First-principles data

At the one-shot HSE06 on r2SCAN+rVV10 orbitals and geometries level, an unsupported (100) slab of rutile SnO2 (space group P42/mnm) containing 6 cation layers (both in-plane lattice parameters strained by +2%, bare faces) (remark: not checked against measurements) shows a surface energy γ (mean of both faces, relative to the equally strained crystal) of 1.35 J/m2, an energy relative to the bulk rutile (P42/mnm) phase without strain of 480.7 meV per cation and an energy of the equally strained crystal that it was cut from relative to the bulk rutile (P42/mnm) phase without strain of 36.3 meV per cation.

At the r2SCAN level, an O atom (bonded to 4 In; 3.37 Å from the defect) at an O vacancy holding one H (charge -1; as H on metal; the missing O was bonded to 4 In; nearest metals In at 2.2 Å, In at 2.4 Å, In at 2.5 Å, In at 2.6 Å and In at 2.6 Å) in amorphous mixed oxide of indium, gallium and zinc in the atomic proportions 10:1:1 (remark: such values missed their lab check; a learned potential made the glass; it may ionize in a larger cell; metals trap two of the electrons, and in HSE06 such forms are almost never as stable as charge +1) shows a ¹⁷O quadrupolar coupling constant C_Q of -2.15 MHz and an electric-field-gradient (EFG) asymmetry η of 0.81.

According to r2SCAN, an In atom (bonded to 5 O at 2.01 to 2.27 Å) in a-InZnO (In:Zn = 1:3) (defect-free quenched configuration #1) (remark: such values missed their lab check, which had only other elements; a learned potential made the glass) has a ¹¹⁵In C_Q of -252 MHz and an electric-field-gradient (EFG) asymmetry η of 0.23.

At the PBEsol ΔSCF on r2SCAN+rVV10 geometries level, an O atom (in C10H25HfN2O; bonded to C and Hf; accepting an H bond from O) of the adsorbed product of the step O-Hf(NEtMe)3* + tBuOH → O-Hf(NEtMe)2(OtBu)* + HNEtMe (earlier: Hf(NEtMe)4 binds at O-H and loses NEtMe as HNEtMe) on α-cristobalite SiO2(101) with 4.9 single silanols per nm² (coverage 0.61 per nm²) (remark: its lab check passed, but had no case like this; the product may have lower forms) shows a BE(O 1s) relative to E_vac of the surface prior to adsorption (single-line experimental calibration) of 536.42 eV and a ΔBE(O 1s) vs. the substrate peak of -1.52 eV.